DFT results

Within DFT (r2SCAN), the (100) surface of V5Mo7 in C2/m (19.4 Å film) is found to have a mean NN distance of 2.618 angstrom, a slab thickness between the outermost nuclei of 17.30 angstrom and a minimum atomic pair distance r_min of 2.544 angstrom.